[r2SCAN meta-GGA] Er-Ir-In compound ErIr2In (Fm-3m, #225): volume = 17.8 Å³ per atom
[HSE06 hybrid DFT] BeSiO3 (I-42d): net magnetic moment = 0.00 μB per atom
[r2SCAN+rVV10] zinc sulphate (I-42m, #121): density = 4.09 g/cm³, energy above competing phases = 56 meV/atom, cohesive energy = 4.26 eV/atom [experimental value: ZnSO4 (Pnma): cohesive energy = 2389 kJ/mol (standard enthalpy of atomisation at 298 K); ZnSO4 (zinkosite, Pnma): density = 3.883 g/cm³ (298 K)]
[r2SCAN+rVV10] tantalum cobalt telluride (Ta8CoTe) (P4/nmm, #129): net magnetic moment = 0.13 μB per atom
[r2SCAN+U] niobium vanadium fluoride (NbVF6) (R-3, #148): calculated band gap = 0.61 eV
[HSE06 hybrid DFT] sodium ferrite (Ima2, #46): mean altermagnetic splitting in HSE06 = 0.053 eV
[r2SCAN meta-GGA] Lu-Pt-Ga compound LuPtGa (Pnma, #62): net magnetic moment = 0.00 μB per atom
[G0W0@r2SCAN] Si4BC4S (P3m1, #156), start: r²SCAN: least direct gap by G0W0 from r2SCAN = 3.90 eV, excess of the least direct gap over the band gap by G0W0 from r2SCAN = 1.58 eV
[HSE06 hybrid DFT] Na2GeB6Bi (P-3m1, #164): calculated band gap = 0.00 eV
[r2SCAN+U] barium cobalt iron oxide (Ba2CoFeO6) (C2/m, #12): net magnetic moment = 0.50 μB per atom
[r2SCAN meta-GGA] avogadrite (KBF4) (Pnma): formation energy = -3.25 eV per atom [experimental value: formation enthalpy = -1887 kJ/mol (single crystal, 298 K, reaction calorimetry)]
[r2SCAN+U] FeCrF6 (P21/c): largest atomic moment = 4.08 μB, magnetisation = 0.00 T, lead of parallel spins over the best other order = -60 meV per magnetic atom
[r2SCAN+U] thallium iron oxide (TlFeO2) (I-4, #82): largest atomic moment = 3.70 μB, magnetisation = 0.10 T, lead of parallel spins over the best other order = -293 meV per magnetic atom
[r2SCANh] gallium aluminum oxide (Ga3AlO6) (Cm, #8): net magnetic moment = 0.00 μB per atom
[r2SCAN+D4] silver sulfide iodide (R3, #146): density = 6.92 g/cm³, energy above competing phases = 24 meV/atom [experimental value: Ag3SI (β, Pm-3m): density = 6.86 g/cm³ (single crystal, measured density)]
[r2SCAN meta-GGA] IrSrGeSb2 (I4mm, #107): volume = 24.0 Å³ per atom